Simulation summary

zinc-blende Si0.5Ge0.5
functional: DFT-PBE
VRH shear modulus G: 56.87 GPa
Young's modulus (Voigt–Reuss–Hill average): 135.9 GPa
ΔE_mix vs. Fd-3m Ge and Fd-3m Si: 27.58 meV per atom
Voigt-Reuss-Hill Poisson ratio ν_VRH: 0.194
longitudinal sound velocity vl (polycrystalline): 6.290 km s⁻¹
transverse acoustic velocity vT in polycrystalline form: 3.874 km s⁻¹

Cs2ClBr (R-3m)
functional: DFT-PBE
VRH shear modulus G: 5.55 GPa
Young's modulus (Voigt–Reuss–Hill average): 14.29 GPa
elastic stiffness c11: 18.13 GPa
elastic stiffness c12: 6.65 GPa
elastic stiffness c13: 8.79 GPa

trigonal Sc3Y2InAl3N9 (P31m, trigonal)
functional: PET-OMAD-S (machine-learned potential)
VRH shear modulus G: 126.1 GPa
Young's modulus (Voigt–Reuss–Hill average): 312.7 GPa
maximum zone-centre phonon frequency ω_max of the modelled cell: 667.2 cm⁻¹
ΔH_mix relative to ScInAlN3 (P3m1) and ScYAlN3 (P3m1): -14.99 meV per atom
Voigt-Reuss-Hill Poisson ratio ν_VRH: 0.240
longitudinal sound velocity vl (polycrystalline): 8.324 km s⁻¹

MoO3 (P6/mmm)
functional: PET-MAD-S 1.6 (machine-learned potential)
VRH shear modulus G: 105.7 GPa
Young's modulus (Voigt–Reuss–Hill average): 260.7 GPa
elastic stiffness c11: 339.4 GPa
elastic stiffness c12: 82.82 GPa
elastic stiffness c13: 35.55 GPa
elastic stiffness c33: 489.5 GPa

Cd5ZnSSe5 (Cm)
functional: SevenNet-l3i5 (machine-learned potential)
VRH shear modulus G: 15.36 GPa
Young's modulus (Voigt–Reuss–Hill average): 41.62 GPa
Voigt-Reuss-Hill Poisson ratio ν_VRH: 0.355

orthorhombic Ga3Al2P2As3 (Imm2, orthorhombic)
functional: PET-OMat-S (machine-learned potential)
VRH shear modulus G: 42.20 GPa
Young's modulus (Voigt–Reuss–Hill average): 104.8 GPa
Voigt-Reuss-Hill Poisson ratio ν_VRH: 0.242
estimated Vickers hardness (empirical correlation): 6.372 GPa

MgZnO2 (P3m1)
functional: DFT (r2SCAN)
VRH shear modulus G: 46.35 GPa
Young's modulus (Voigt–Reuss–Hill average): 124.9 GPa
elastic stiffness c11: 207.7 GPa
elastic stiffness c12: 116.0 GPa
elastic stiffness c13: 102.1 GPa
elastic stiffness c33: 180.4 GPa

rhombohedral V2CO (R-3m, rhombohedral)
functional: SevenNet-l3i5 (machine-learned potential)
VRH shear modulus G: 127.3 GPa
Young's modulus (Voigt–Reuss–Hill average): 321.7 GPa
elastic stiffness c11: 367.7 GPa
elastic stiffness c12: 100.8 GPa
elastic stiffness c13: 189.2 GPa
elastic stiffness c33: 365.0 GPa

monoclinic yttrium orthoniobate (YNbO4) (P2/c, monoclinic)
functional: MACE-MPA-0 (machine-learned potential)
VRH shear modulus G: 59.61 GPa
Young's modulus (Voigt–Reuss–Hill average): 156.9 GPa
Voigt-Reuss-Hill Poisson ratio ν_VRH: 0.317
longitudinal sound velocity vl (polycrystalline): 6.446 km s⁻¹
transverse acoustic velocity vT in polycrystalline form: 3.340 km s⁻¹
θD^el: 476.7 K

monoclinic Li4MgZnSiGeO8 (Pm, monoclinic)
functional: rigid-ion Morse (force field)
VRH shear modulus G: 39.04 GPa
Young's modulus (Voigt–Reuss–Hill average): 105.0 GPa
maximum zone-centre phonon frequency ω_max of the modelled cell: 870.4 cm⁻¹
ΔH_mix relative to Li4Mg2SiGeO8 (Pm) and Li4Zn2SiGeO8 (Pm): 1.612 meV per atom

Cs3RbSe6 (Cm)
functional: MACE-MPA-0 (machine-learned potential)
remark: doubtful: it relaxed to a cell whose proportions differ from the given one's by over 8%
VRH shear modulus G: 4.35 GPa
Young's modulus (Voigt–Reuss–Hill average): 11.49 GPa
maximum zone-centre phonon frequency ω_max of the modelled cell: 237.6 cm⁻¹
ΔH_mix relative to Rb2Se3 (Cmc21) and Cs2Se3 (Cmc21): 3.560 meV per atom
Voigt-Reuss-Hill Poisson ratio ν_VRH: 0.320
longitudinal sound velocity vl (polycrystalline): 2.042 km s⁻¹

monoclinic MgCdZn2O4 (Pm, monoclinic)
functional: SevenNet-l3i5 (machine-learned potential)
VRH shear modulus G: 33.88 GPa
Young's modulus (Voigt–Reuss–Hill average): 92.61 GPa

monoclinic SnSi5Ge6 (Pm, monoclinic)
functional: PET-MAD-S 1.6 (machine-learned potential)
VRH shear modulus G: 42.20 GPa
Young's modulus (Voigt–Reuss–Hill average): 106.2 GPa

Pb2TiSnO6 (I4mm)
functional: MACE-MPA-0 (machine-learned potential)
VRH shear modulus G: 17.57 GPa
Young's modulus (Voigt–Reuss–Hill average): 48.95 GPa
elastic stiffness c11: 204.4 GPa
elastic stiffness c12: 48.55 GPa
elastic stiffness c13: 47.46 GPa
elastic stiffness c33: 74.02 GPa

orthorhombic Sc2MnS3 (Immm, orthorhombic)
functional: PET-OMat-S (machine-learned potential)
remark: not the ground state
VRH shear modulus G: 39.48 GPa
Young's modulus (Voigt–Reuss–Hill average): 105.3 GPa
maximum zone-centre phonon frequency ω_max of the modelled cell: 313.7 cm⁻¹
ΔH_mix relative to ScS (Fm-3m) and MnS (Fm-3m): -12.28 meV per atom
Voigt-Reuss-Hill Poisson ratio ν_VRH: 0.333
longitudinal sound velocity vl (polycrystalline): 6.438 km s⁻¹

trigonal Ba2SrZrTi2O9 (P-3m1, trigonal)
functional: rigid-ion Morse (force field)
VRH shear modulus G: 89.68 GPa
Young's modulus (Voigt–Reuss–Hill average): 228.3 GPa
elastic stiffness c11: 297.9 GPa
elastic stiffness c12: 108.4 GPa
elastic stiffness c13: 94.00 GPa
elastic stiffness c33: 318.1 GPa